Calculated properties

beta-MoGe2 (I4/mmm), Bi substituting for Ge, 1 in 18 by DFT (PBE) → substitution energy 2.12 eV
gamma-InSe (R3m), As substituting for Se (site 1 of 2), 1 in 14 by PET-OMat-S+D3(BJ) (machine-learned potential) → substitution energy 1.31 eV